DFT results

crystal; symmetry; case; functional; remark; result
Ge7C; C2/m; +2.25% biaxial strain in the (001) plane; LDA; -; "DOS within ~0.4 eV of EF 0.111 states/eV per atom; energy difference ΔE with respect to the unstrained lattice 11.07 meV atom⁻¹; average in-plane stress (tensile positive) 3.767 GPa"
Ni4TiPbO8; F-43m; on the lattice of Ni4TiGeO8; RPBE; doubtful; "DOS within ~0.4 eV of EF 0.236 states/eV per atom; near-EF spin polarization 29.44 %"
lead germanide (Pb5Ge7); No. 143; -; SCAN; -; DOS within ~0.4 eV of EF 0.260 states/eV per atom
tungsten molybdenum nitride (WMo7N8); No. 187; uniaxial [1-100] strain of -3%; PBE; doubtful: the average over energy may be far from the value at the Fermi level itself, and can even change the other way; DOS within ~0.4 eV of EF 0.386 states/eV per atom
barium lanthanum manganese oxide (Ba2La2MnO6); No. 139; -; vdW-DF-C09; doubtful; "DOS within ~0.4 eV of EF 0.196 states/eV per atom; near-EF spin polarization -36.21 %"
Ce; No. 229; -; LDA; -; "DOS within ~0.4 eV of EF 3.849 states/eV per atom; total energy with respect to the face-centered cubic phase 247.3 meV atom⁻¹"
lithium gold chloride (Li2Au3Cl6); No. 12; at 1.5 GPa; PBEsol+D3(BJ); doubtful; DOS within ~0.4 eV of EF 0.380 states/eV per atom
Nb2W2S5TeSe2; Pm; +2.25% shear strain between [010] and [100]; PBE+D3(BJ); -; "DOS within ~0.4 eV of EF 0.340 states/eV per atom; energy difference ΔE with respect to the unstrained lattice 2.066 meV atom⁻¹; shear stress σs 1.467 GPa"
cesium lanthanum tantalum oxide (Cs2LaTa2O8); No. 123; uniaxial [100] strain of +1.6%; r2SCAN; doubtful: the average over energy may be far from the value at the Fermi level itself, and can even change the other way; DOS within ~0.4 eV of EF 0.381 states/eV per atom
NbMoO4; C2/m; +1.2% biaxial strain in the (010) plane; r2SCAN; -; "DOS within ~0.4 eV of EF 0.302 states/eV per atom; energy difference ΔE with respect to the unstrained lattice 3.591 meV atom⁻¹; average in-plane stress (tensile positive) 3.957 GPa"
In3GaN2As2; No. 115; (100) plane strained biaxially by -1%; PBEsol; -; "DOS within ~0.4 eV of EF 0.167 states/eV per atom; energy difference ΔE with respect to the unstrained lattice 0.689 meV atom⁻¹; average in-plane stress (tensile positive) -0.950 GPa"
spinel V3O4; -; (001) plane strained biaxially by +1.2%; AM05; -; "DOS within ~0.4 eV of EF 0.878 states/eV per atom; near-EF spin polarization 60.04 %; max. atomic spin moment ms 2.164 μB"